crystal & case & method & remark & passivation energy relative to N$_{2}$ and H$_{2}$ molecular reservoirs (negative = exothermic), E$_{F}$ at midgap of amorphous InGaZnO$_{4}$ [eV] & passivation energy by reaction with NH$_{3}$ and release of H$_{2}$, negative if exothermic, Fermi level at midgap of amorphous InGaZnO$_{4}$ [eV] \\
\hline
an O vacancy with added NH near the interface of amorphous SiO2 on amorphous InGaZnO4 (model 2) & 1.2 Å into the amorphous InGaZnO4 from interface 1 & HISS & one site in one model; the defect moves or rebonds away from this site; a nearby site is lower; a lower structure may be missing; not checked against measurements & 1.38 & 2.61 \\